- monoclinic Sc5GaN6 (scandium gallium nitride) [Cm]: r²SCAN (remark: doubtful) mean electron effective mass 0.94 m_e
- orthorhombic BeCd2S3 (beryllium cadmium sulfide) [Cmc21]: r²SCAN mean electronic relative permittivity 5.365, long-wavelength refractive index (mean over directions) 2.316
- trigonal Se4 Sn3 Te2 [P-3m1]: r2SCAN+D3(BJ) (remark: doubtful: two programs disagree under rVV10) volume 28 Å³/atom
- trigonal Mo2 S7 Se1 W2 [P3m1]: PET-OMAD-S+D3(BJ) (machine-learned potential) bulk modulus 81 GPa
- Hf2InN2 [P2/m]: SCAN+rVV10 density of states within about 0.4 eV of the Fermi level 0.262 states/eV per atom
- Ba4Mg2PtAuSn4 [Imm2]: PET-OMat-S (machine-learned potential) shear modulus (Hill average) 15.13 GPa, Young's modulus (Hill average) 39.51 GPa, Poisson's ratio (Hill average) 0.306, longitudinal speed of sound in a polycrystal 2.994 km/s, transverse speed of sound in a polycrystal 1.582 km/s, elastic Debye temperature 163.3 K
- trigonal HfSn2C3 (hafnium tin carbide) [P3m1]: r²SCAN hole mass (harmonic mean over directions) 0.477 m_e
- orthorhombic intermetallic Ca2PdNiZn [Imm2]: LDA density of states within about 0.2 eV of the Fermi level 0.458 states/eV per atom